orthorhombic RuOs$_3$Al$_8$ (Immm, orthorhombic) was studied in PET-OMAD-S (machine-learned potential), where its transverse speed of sound in a polycrystal equals 3.593 km/s and its elastic Debye temperature equals 494.9 K.
Within DFT-PBEsol, wurtzite ZnO (P63mc) is found to have a transverse speed of sound in a polycrystal of 2.674 km/s and an elastic Debye temperature of 393.7 K. When it is measured, the transverse speed of sound is 2945 m/s, or 2.945 km/s (single crystal, thickness shear mode) and the Debye temperature is 419.1 K (wurtzite, 298 K, from elastic constants, Hill average of single-crystal elastic constants, ultrasonic pulse).